{"formula": "monoclinic ordered Cd₀.₄Hg₀.₆S₀.₂Te₀.₈", "sg": "No. 8", "case": "-1.6% axial strain in the [010] direction", "xc": "PET-MAD-S 1.6+D3(BJ) (machine-learned potential)", "average volume per atom [Å^3/atom]": 32}